Computed values

At the r2SCAN level, AuIr2La3 (No. 167) (remark: the crystal is unstable) shows an energy to give off solid La of 0.66 eV per La atom.
According to r2SCAN, Ir3La7 (No. 186) has an energy to give off solid La of 0.19 eV per La atom.